Computed values

Task: estimate the r2SCAN result for a (21-31)-oriented SiI2 surface (R-3) (remark: perhaps lowered by a distortion).
Answer: surface formation energy 0.02 J/m2

Task: estimate the r2SCAN+U result for a (01-12)-oriented K2Cu3Ni2F15 surface (R-3m) (remark: may be polar).
Answer: surface formation energy 0.65 J/m2